First-principles data

According to SevenNet-l3i5 (machine-learned potential), Ta4RuRh3Ga2Al2 (Imm2, orthorhombic) has a formation energy of -0.49 eV per atom. At the DFT (r2SCAN) level, Ti6N (P-31m) shows a formation energy of -0.62 eV per atom. According to TPSS, AlGa3Ge4O14 (P1, triclinic) (remark: doubtful: it includes the strain energy of another functional's geometry) has a formation energy of -1.84 eV per atom. At the DFT (r2SCAN) level, BaSr3Ag4As2Sb2 (Cm, monoclinic) shows a formation energy of -0.90 eV per atom. At the hybrid DFT (HSE06) level, NbIr3 (Pm-3m, cubic) (remark: doubtful: it includes the strain energy of another functional's geometry) shows a formation energy of -0.78 eV per atom. At the rVV10 level, an atomically thin sheet of Hf3S4Te2 (C2/m, monoclinic) (1 layer thick) shows a formation energy of -1.27 eV per atom. At the MACE-MPA-0 (machine-learned potential) level, Sr4O3 (P-43m) shows a formation energy of -2.28 eV per atom. According to PET-OMat-S (machine-learned potential), Co2Ga3Sn (Fmm2, orthorhombic) has a formation energy of -0.18 eV per atom. At the DFT (PBEsol) level, Rh2ZnPdBi8 (I4/mmm, tetragonal) shows a formation energy of -0.15 eV per atom. According to optPBE-vdW, ScIrO4 (P21/c, monoclinic) (remark: doubtful: it includes the strain energy of another functional's geometry) has a formation energy of -2.06 eV per atom. At the PET-OMAD-S (machine-learned potential) level, Ge5Si (C2/m) shows a formation energy of 0.01 eV per atom. According to PET-OMAD-S (machine-learned potential), ZrTaCSn (P-3m1) has a formation energy of -0.68 eV per atom. According to AM05, SnHgS2 (P-3m1, trigonal) (remark: doubtful: it includes the strain energy of another functional's geometry) has a formation energy of -0.17 eV per atom. According to DFT-LDA, Sr6ZnBi2 (P-62m, hexagonal) (remark: doubtful: it includes the strain energy of another functional's geometry) has a formation energy of -0.61 eV per atom. According to PET-MAD-S 1.6 (machine-learned potential), NbW4Mo (Amm2) has a formation energy of -0.03 eV per atom. According to MACE-MPA-0 (machine-learned potential), SrAu2Sn2 (P21/m, monoclinic) has a formation energy of -0.57 eV per atom. According to PBEsol+D3, Al2PN (Cm, monoclinic) (remark: doubtful: it includes the strain energy of another functional's geometry) has a formation energy of -0.97 eV per atom. At the r2SCAN+D3(BJ) level, SnPt3S4Se4 (P-3m1) shows a formation energy of -0.45 eV per atom. At the DFT (r2SCAN) level, Ta2NbHfO8 (Pmmm, orthorhombic) shows a formation energy of -3.05 eV per atom. At the DFT (PBEsol) level, YLuHf4C3N3 (P2/m, monoclinic) shows a formation energy of -1.44 eV per atom. According to optB88-vdW, K2NaGaI4 (P2/m, monoclinic) (remark: doubtful: it includes the strain energy of another functional's geometry) has a formation energy of -1.61 eV per atom. According to r2SCAN+D3(BJ)-ATM+SOC, Th2Pd2In (P4/mbm, tetragonal) (remark: doubtful: it includes the strain energy of another functional's geometry) has a formation energy of -0.86 eV per atom. At the PET-OMat-S+D3(BJ) (machine-learned potential) level, an atomically thin sheet of WMo2S3Te3 (Cm, monoclinic) (1 layer thick) shows a formation energy of -0.43 eV per atom. According to DFT (r2SCAN), In2Ga2Te3S3 (Cm, monoclinic) (remark: doubtful: it includes the strain energy of another functional's geometry) has a formation energy of -0.53 eV per atom. According to DFT (r2SCAN), LaTaO4 (C2/c, monoclinic) has a formation energy of -3.56 eV per atom. According to DFT-LDA, Li4Cd4TiAg (P4/m, tetragonal) (remark: doubtful: it includes the strain energy of another functional's geometry) has a formation energy of -0.07 eV per atom. According to PET-OMat-S (machine-learned potential), ZrPt6Ag (P4/mmm, tetragonal) has a formation energy of -0.55 eV per atom. According to DFT (r2SCAN), Hf2NiSi2 (P4/mbm, tetragonal) has a formation energy of -0.78 eV per atom. According to DFT (PBEsol), FeCu4Se2S2 (Fmm2) has a formation energy of -0.23 eV per atom. At the DFT (PBEsol) level, Hf2Mn3Ge (P63/mmc) shows a formation energy of -0.44 eV per atom. According to SOGGA, TiRh2Al3 (P4/mmm, tetragonal) (remark: doubtful: it includes the strain energy of another functional's geometry) has a formation energy of -0.84 eV per atom. According to MACE-MPA-0 (machine-learned potential), InGa2AlP2N2 (P2) has a formation energy of -0.31 eV per atom.